Simulation summary

At the DFT-r2SCAN level, Au4ZrO4 (space group I-4m2) shows a calculated E_g^dir of 1.31 eV.
At the r2SCAN+rVV10 level, Cr4SeS5 (space group C2) (remark: the magnetic order is undecided) shows a maximum local moment m_max of 2.73 μ_B, a magnetisation μ_0M of 0.40 T and an energy of the lowest non-ferromagnetic order relative to the ferromagnetic state of -19 meV per magnetic atom.
According to DFT-r2SCAN, Ba2CuTe3 (space group Pnma) has a calculated density of 5.66 g/cm3, an energy relative to the most stable decomposition products of 77 meV atom⁻¹, an E_coh of 3.83 eV atom⁻¹ and a N(E_F) of 0.70 per eV per atom.
At the r2SCAN+U level, VO(OH) (space group Pc) shows an altermagnetic (AM) stabilisation energy ΔE = min(E_non-AM) − min(E_AM) of -34.7 meV per magnetic atom.
At the DFT-r2SCAN level, Zr2TiN4 (space group P4122) shows a mean atomic volume of 12.6 Å³ per atom.
At the DFT-r2SCAN level, Ti3CrRu8GaGe3 (space group Pm-3m) shows a mean atomic volume of 13.7 Å³ per atom.
According to DFT-r2SCAN, CaFeN2 (space group Fdd2) has a mean atomic volume of 12.4 Å³ per atom.
At the DFT-HSE06 level, O3-LiCrO2 shows a K_HSE06 of 141 GPa, an elastic shear modulus μ at the HSE06 level of 86 GPa and an elastic modulus E at the HSE06 level of 214 GPa. As measured, it has a bulk modulus of 161 GPa.